r2SCAN gives Mg2AgZn16 in R3m an interband ε2 (0.5 eV) of 186, an interband ε2 (0.75 eV) of 86, an interband ε2 (1 eV) of 56, an interband ε2 (1.25 eV) of 43, an interband ε2 (1.5 eV) of 39 and an interband ε2 (2 eV) of 33.
r2SCAN gives MgZr4Cu in P4/mmm an interband ε2 (0.5 eV) of 63, an interband ε2 (0.75 eV) of 56, an interband ε2 (1 eV) of 44, an interband ε2 (1.25 eV) of 43, an interband ε2 (1.5 eV) of 31 and an interband ε2 (2 eV) of 22.